Calculated properties

- Y,Ti-codoped polar orthorhombic (Pca2_1) HfO2 with Y on 12.5% and Ti on 6.25% of the cation sites and compensating vacancies on 3.12% of the O sites, stress-free, one quasi-random Hf26Y4Ti2O62 cell, uniform polarization reversal through the tetragonal structure: r2SCAN+rVV10 (remark: not checked against measurements; the polar phase is strongly distorted; the tetragonal structure is distorted; the reversed state isn't stable) barrier toward the tetragonal phase 39.2 meV per formula unit
- Hf0.5Zr0.5O2 (polar orthorhombic Pca2₁) doped with Sr on 6.25% of the cation sublattice and charge-balanced by vacancies on 3.12% of O sites, (001) film at -2% biaxial strain, one quasi-random Hf15Zr15Sr2O62 cell, uniform polarization reversal through the tetragonal structure: HSE06 on r2SCAN+rVV10 geometries (remark: not checked against measurements; the tetragonal structure is distorted; the reversed state isn't stable) barrier toward the tetragonal phase 32.1 meV per formula unit
- ZrO2 (polar orthorhombic Pca2₁) doped with Ca on 6.25% of the cation sublattice and charge-balanced by vacancies on 3.12% of O sites, (001) film at +2% biaxial strain, one quasi-random Zr30Ca2O62 cell, uniform polarization reversal through the tetragonal structure: HSE06 on r2SCAN+rVV10 geometries (remark: not checked against measurements; the polar phase is strongly distorted; the tetragonal structure is distorted; the reversed state isn't stable) barrier toward the tetragonal phase 4.2 meV per formula unit